DFT results

cubic Si (100) with a tetragonal Ba2CaWO6 (001) overlayer, fit 2
functional: r2SCAN+rVV10 with HSE06 band edges
valence band offset of Ba2CaWO6 with respect to Si: -3.78 eV
conduction band offset of Ba2CaWO6 with respect to Si: -0.655 eV

trigonal Te (10-10) with a hexagonal WSe2 (0001) overlayer, fit 2
functional: r2SCAN+rVV10 with HSE06 band edges
valence band offset of WSe2 with respect to Te: -0.470 eV
conduction band offset of WSe2 with respect to Te: 0.533 eV

orthorhombic CuSbS2 (001) with a cubic NaCl (100) overlayer
functional: r2SCAN+rVV10 with HSE06 band edges
valence band offset of NaCl with respect to CuSbS2: -2.49 eV
conduction band offset of NaCl with respect to CuSbS2: 2.56 eV

orthorhombic BaTiO3 (010) with an orthorhombic LaScO3 (100) overlayer
functional: r2SCAN+rVV10 with HSE06 band edges
valence band offset of LaScO3 with respect to BaTiO3: -0.0671 eV
conduction band offset of LaScO3 with respect to BaTiO3: 2.26 eV

orthorhombic GeAsSe (001) with a cubic Ar (100) overlayer
functional: r2SCAN+rVV10 with HSE06 band edges
valence band offset of Ar with respect to GeAsSe: -4.95 eV
conduction band offset of Ar with respect to GeAsSe: 3.19 eV

cubic CdS (100) with a tetragonal SnO (001) overlayer
functional: r2SCAN+rVV10 with HSE06 band edges
valence band offset of SnO with respect to CdS: 1.01 eV
conduction band offset of SnO with respect to CdS: -0.858 eV

tetragonal Sr4P2O (001) with a cubic InSb (110) overlayer
functional: r2SCAN+rVV10 with HSE06 band edges
valence band offset of InSb with respect to Sr4P2O: 0.795 eV

monoclinic ScAl3N4 (010) [wurtzite (11-20)] with an antifluorite Li2O (111) overlayer
functional: r2SCAN+rVV10 with HSE06 band edges
valence band offset of Li2O with respect to ScAl3N4: -0.669 eV
conduction band offset of Li2O with respect to ScAl3N4: 0.958 eV